DFT results

Formula, Symmetry, Case, Method, Remark, Hole mass (harmonic mean over directions) [m_e]
HfGeZr2O8, "P1, no. 1", superlattice with 2/2 periodicity, DFT-PBEsol, doubtful, 2.442